Computed values

BaMgAu₄Sn₂ in R3̄m, No. 166 was studied in r²SCAN, where its mean Bader effective charge Q_B of Ba equals 1.34 e, its mean Bader effective charge Q_B of Mg equals 1.64 e, its mean Bader effective charge Q_B of Au equals -0.98 e and its mean Bader effective charge Q_B of Sn equals 0.46 e.
Ba₃In₂As₄ in C2/c, No. 15 was studied in r²SCAN+rVV10, where its mean Bader effective charge Q_B of Ba equals 1.35 e, its mean Bader effective charge Q_B of In equals 0.68 e and its mean Bader effective charge Q_B of As equals -1.35 e.
Within r²SCAN+U, Rb₂NaNiF₆ in I4/mmm, No. 139 is found to have a mean Bader effective charge Q_B of Rb of 0.91 e, a mean Bader effective charge Q_B of Na of 0.91 e, a mean Bader effective charge Q_B of Ni of 1.74 e and a mean Bader effective charge Q_B of F of -0.74 e.
KYNb₆F₁₈ in R3, No. 146 was studied in r²SCAN, where its mean Bader effective charge Q_B of K equals 0.93 e, its mean Bader effective charge Q_B of Y equals 2.42 e, its mean Bader effective charge Q_B of Nb equals 1.68 e and its mean Bader effective charge Q_B of F equals -0.75 e.
Within r²SCAN+rVV10, TlI-type thallium bromide is found to have a mean Bader effective charge Q_B of Tl of 0.66 e and a mean Bader effective charge Q_B of Br of -0.66 e.
Within r²SCAN, Ca₈RhAu₂ in C2/m, No. 12 is found to have a mean Bader effective charge Q_B of Ca of 1.04 e, a mean Bader effective charge Q_B of Rh of -2.86 e and a mean Bader effective charge Q_B of Au of -2.59 e.
Within r²SCAN, CuNbF₆ in R3̄, No. 148 is found to have a mean Bader effective charge Q_B of Cu of 1.04 e, a mean Bader effective charge Q_B of Nb of 3.06 e and a mean Bader effective charge Q_B of F of -0.68 e.
Th₂RuB₁₀ in Pbam, No. 55 was studied in r²SCAN, where its mean Bader effective charge Q_B of Th equals 2.07 e, its mean Bader effective charge Q_B of Ru equals -0.33 e and its mean Bader effective charge Q_B of B equals -0.38 e.